[DFT-r2SCAN] LaYTl2Te2S2 (P2/m): ⟨ε∞⟩ = 7.550, directionally averaged long-wavelength refractive index = 2.748
[BLYP] LiScPb2O6 (R3): ⟨ε∞⟩ = 5.860, directionally averaged long-wavelength refractive index = 2.421
[r2SCAN+D3(BJ)-ATM] KScTeSe (P1): ⟨ε∞⟩ = 6.414, directionally averaged long-wavelength refractive index = 2.533
[EV93] Na4AuCl3 (Pm-3m): ⟨ε∞⟩ = 2.861, directionally averaged long-wavelength refractive index = 1.691, optical birefringence (extraordinary minus ordinary) = 0.000
[DFT-PBEsol] BaAs2B2O7 (R32): ⟨ε∞⟩ = 3.688, directionally averaged long-wavelength refractive index = 1.920, optical birefringence (extraordinary minus ordinary) = -0.136
[r2SCAN+D3(BJ)-ATM] Fr2LaInI6 (Fm-3m): ⟨ε∞⟩ = 3.844, directionally averaged long-wavelength refractive index = 1.960, optical birefringence (extraordinary minus ordinary) = 0.000
[r2SCAN+D3(BJ)] Li3AsO4 (I-42m): ⟨ε∞⟩ = 2.682, directionally averaged long-wavelength refractive index = 1.638, optical birefringence (extraordinary minus ordinary) = 0.009
[DFT-PBEsol] CaPdBi2O6 (R3), constrained to the SrPdBi2O6 lattice (remark: doubtful): ⟨ε∞⟩ = 7.527, directionally averaged long-wavelength refractive index = 2.744
[DFT-PBEsol] KTlCu4Nb2S8 (Pm), biaxial ε∥ = -2%, (100) plane: ⟨ε∞⟩ = 6.900, directionally averaged long-wavelength refractive index = 2.627
[DFT-PBEsol] SrCaYAgSe4 (P2/m), biaxial ε∥ = -1.6%, (001) plane (remark: doubtful): ⟨ε∞⟩ = 7.412, directionally averaged long-wavelength refractive index = 2.723
[r2SCAN+D4] K5RbAu4BrCl (Imm2) (remark: doubtful): ⟨ε∞⟩ = 4.689, directionally averaged long-wavelength refractive index = 2.166
[r2SCAN+D3(BJ)-ATM] R-Nb2O5 (C2/m), under uniaxial strain of -3% in the [001] direction: ⟨ε∞⟩ = 5.132, directionally averaged long-wavelength refractive index = 2.265 [measured: unstrained Nb2O5 (B, C2/c): refractive index = 2.64 (at 632.8 nm)]
[DFT-PBEsol] SrCoO6Br (P312), under uniaxial strain of -1% in the [0001] direction (remark: doubtful): ⟨ε∞⟩ = 8.015, directionally averaged long-wavelength refractive index = 2.831
[EV93] CaPdF6 (Fm-3m), constrained to the SrPdF6 lattice: ⟨ε∞⟩ = 2.216, directionally averaged long-wavelength refractive index = 1.489, optical birefringence (extraordinary minus ordinary) = 0.000
[DFT-PBEsol] Ca2SeS2 (C2/m) (remark: doubtful): ⟨ε∞⟩ = 7.525, directionally averaged long-wavelength refractive index = 2.743
[DFT-r2SCAN] NaBeAs (P4/nmm): ⟨ε∞⟩ = 7.303, directionally averaged long-wavelength refractive index = 2.702
[PBEsol+U] TiSiO4 (I4_1/a): ⟨ε∞⟩ = 5.910, directionally averaged long-wavelength refractive index = 2.431, optical birefringence (extraordinary minus ordinary) = -0.028
[r2SCAN+D3(BJ)] MgAlAsO (Pca2_1): ⟨ε∞⟩ = 6.342, directionally averaged long-wavelength refractive index = 2.518
[DFT-PBEsol] Bi4O7 (P-1), +2% biaxial strain in the (001) plane (remark: doubtful): ⟨ε∞⟩ = 7.150, directionally averaged long-wavelength refractive index = 2.674
[DFT-PBEsol] Ti3Pt3SnSi2 (Imm2) (remark: doubtful): ⟨ε∞⟩ = 18.81, average κL at 300 K = 17.68 W/(m K), Tr(κL)/3 at 300 K with zero isotopic mass variance = 18.05 W/(m K), directionally averaged long-wavelength refractive index = 4.337
[DFT-r2SCAN] CsRb5Au2Br4 (C2/m): ⟨ε∞⟩ = 2.783, directionally averaged long-wavelength refractive index = 1.668
[DFT-r2SCAN] Ac4N2SeO2 (C2/m) (remark: doubtful): ⟨ε∞⟩ = 5.494, directionally averaged long-wavelength refractive index = 2.344
[AK13] CsCdTlF4 (I4mm), constrained to the CsMgTlF4 lattice: ⟨ε∞⟩ = 2.644, directionally averaged long-wavelength refractive index = 1.626, optical birefringence (extraordinary minus ordinary) = -0.017
[HLE16] Mg2SiTeSe3 (Cm): ⟨ε∞⟩ = 4.212, directionally averaged long-wavelength refractive index = 2.052